Computed values

Within r²SCAN, Ca2V2O7 (space group C2/m) is found to have a r2SCAN-BTE phonon thermal conductivity at 300 K, maximised over all directions of 4.18 W/(m K).
LiRuF6 (space group R-3) (start: r²SCAN) was studied in DFT (r²SCAN), where its band gap of the r2SCAN starting point for G0W0 equals 1.99 eV.
InGaO2 (space group R-3m) was studied in Boltzmann equation in r²SCAN (remark: without scattering by electrons; metallic, and in good metals electrons carry most of the heat; the lattice part leaves out scattering by electrons, so may be too high), where its lattice thermal conductivity anisotropy ratio κ_max/κ_min at 300 K (BTE, r2SCAN) equals 1.68, its lowest principal lattice thermal conductivity at 300 K from the phonon Boltzmann equation with r2SCAN force constants equals 12.74 W/(m K) and its orientation-averaged phonon thermal conductivity at 300 K from r²SCAN Boltzmann transport calculations equals 18.51 W/(m K).
Ni5Os2 (space group C2/c) was studied in r²SCAN, where its shear modulus of elasticity equals 110 GPa and its tensile modulus equals 293 GPa.